Calculated properties

Calculations on MoPt2 (No. 71) (-1.2% biaxial strain in the (001) plane) with GGA-PBE yield an average DOS within approximately ±0.2 eV of the Fermi level of 0.629 states/eV per atom, an avg. Fermi velocity vF of 5.142 10⁵ m/s, an energy relative to the unstrained structure of 7.819 meV atom⁻¹ and a ⟨σ∥⟩ (tension positive) of -6.851 GPa.
With rSCAN, we obtain for platinum digermanide (PtGe2) (No. 191) (remark: doubtful: it includes the strain energy of another functional's geometry) an energy difference ΔE with respect to the Pnnm phase of 694.7 meV atom⁻¹.
With GGA-PBEsol, we obtain for ferroelectric LiNbO3 (R3c) a direction-averaged hole mass mh (harmonic mean) of 1.849 m0.
With GGA-PBEsol, we obtain for Sn2CSi (R3m) an atomic volume of 21.0 Å3/atom.
Calculations on Cd2HgS3 (No. 156) (+2% biaxial strain in the (0001) plane) with GW (G0W0 from PBE) yield a calculated lowest direct bandgap of 0.668 eV.
With r²SCAN, we obtain for Mg2GeSiO6 (R3) a Hill-averaged shear modulus GH of 119.7 GPa, a Hill-averaged Young's modulus of 299.2 GPa, a second-order elastic constant C11 of 421.6 GPa, a second-order elastic constant C12 of 150.3 GPa and a second-order elastic constant C13 of 83.18 GPa.
Calculations on TaNbO5 (No. 6) (at 6 GPa) with r²SCAN yield a distance from Ta to its farthest first-shell neighbor of 2.157 Å and a relative volume change of -2.670 %.
Calculations on a sheet of GeBi2Te4 (+2% uniaxial strain along a shortest lattice vector) with GGA-PBE (remark: doubtful: the gap is so narrow that the bands may be inverted) yield a direction-averaged hole mass mh (harmonic mean) of 0.607 m0.
Calculations on Pb3Ti2SnO9 (No. 6) (+0.8% uniaxial strain along [010]) with MACE-MPA-0 (machine-learned potential) yield an atomic volume of 14.7 Å3/atom.
With LDA, we obtain for GaAl5As6 (No. 25) (-1% uniaxial strain along [010]) a direction-averaged hole mass mh (harmonic mean) of 0.200 m0.
Calculations on MnFeCo4Ni2 (No. 156) with LDA yield a calculated electronic band gap of 0.00 eV.
With PET-OMat-S (machine-learned potential), we obtain for Na3AsSe4 (No. 114) a frequency of the lowest Γ-point optical mode (negative values denote imaginary frequencies) of 21.78 cm⁻¹.
Calculations on a 2D slab of SnBiSbTe4 (+1.5% biaxial strain in its plane) with HSE06@PBE (remark: doubtful: the step to a band edge, which was taken from another method's bands, may not hold here) yield a calculated electronic band gap of 0.88 eV.
With RPBE, we obtain for Ta3B2Si (No. 164) (+2.4% uniaxial strain along [0001]) an average DOS within approximately ±0.2 eV of the Fermi level of 0.421 states/eV per atom.
With LDA, we obtain for ordered Al0.5Ga0.5N (No. 156) a Hill-averaged shear modulus GH of 117.1 GPa, a Hill-averaged Young's modulus of 295.7 GPa, a second-order elastic constant C11 of 380.8 GPa, a second-order elastic constant C12 of 141.7 GPa and a second-order elastic constant C13 of 104.7 GPa.
Calculations on hcp silver (No. 194) (-1% biaxial strain in the (0001) plane) with LDA yield an out-of-plane strain normal to (0001) of 0.821 %.
With GGA-PBEsol, we obtain for marcasite FeS2 (Pnnm) (+2% biaxial strain in the (001) plane) (remark: doubtful) a direction-averaged hole mass mh (harmonic mean) of 0.861 m0.
Calculations on B4As3Sb (No. 8) (-2% biaxial strain in the (001) plane) with GGA-PBEsol yield an atomic volume of 14.2 Å3/atom.
Calculations on ordered Co2Hf0.5Zr0.5Si2 (No. 12) (-0.75% uniaxial strain along [001]) with GGA-PBE yield an a of 10.37 Å, a b of 3.749 Å, a lattice constant c of 7.425 Å, a D_calc of 7.612 g/cm^3, a mean nearest-neighbour distance of 2.369 Å and a shortest Si nearest-neighbour distance of 2.238 Å.
With GGA-PBEsol, we obtain for HfSnTe4 (No. 82) (+1.2% biaxial strain in the (001) plane) a calculated electronic band gap of 0.27 eV.
Calculations on EuZnS2 (No. 62) with PBE+U yield a magnetization M of 1.75 μ_B/atom.
Calculations on GeSiO4 (Cmmm) (-1.2% uniaxial strain along [100]) with r²SCAN (remark: without LO-TO splitting) yield a highest-frequency Γ mode without LO–TO splitting of 919 cm⁻¹.
Calculations on L10 CoPd with WC (remark: doubtful: it includes the strain energy of another functional's geometry) yield an enthalpy of formation of 0.09 eV per atom.
Calculations on SiGeN2O (No. 4) (+2% biaxial strain in the (100) plane, other dimensions held) with GGA-PBE yield a calculated lowest direct bandgap of 3.429 eV.
Calculations on SmGd (P63/mmc) with GGA-PBEsol yield an average DOS within approximately ±0.2 eV of the Fermi level of 4.779 states/eV per atom, a spin polarization around the Fermi energy of 53.53 % and a maximum spin magnetic moment on a single atom of 7.375 μB.
Calculations on ordered WS1.5Te0.5 (No. 156) (-1% uniaxial strain along [1-100]) with rev-vdW-DF2 yield an atomic volume of 19.5 Å3/atom.
With vdW-DF-C09, we obtain for CuBiBr2I2 (P2/m) (at 6 GPa) a calculated electronic band gap of 0.53 eV.
Calculations on hexagonal diamond silicon (No. 194) with LDA yield a frequency of the lowest Γ-point optical mode (negative values denote imaginary frequencies) of 95.43 cm⁻¹.
With MACE-MPA-0 (machine-learned potential), we obtain for ZrSiC2 (P3m1) an atomic volume of 13.5 Å3/atom.
With GGA-PBEsol, we obtain for Ba2ZrPbO6 (No. 87) (+0.8% biaxial strain in the (001) plane) an atomic volume of 15.2 Å3/atom.
Calculations on ordered CdS0.2Se0.8 (No. 160) with Stillinger-Weber (force field) (remark: without LO-TO splitting) yield a highest-frequency Γ mode without LO–TO splitting of 358 cm⁻¹.
Calculations on V3WO8 (No. 65) (on the lattice of Nb3WO8) with optB86b-vdW yield a calculated electronic band gap of 0.00 eV.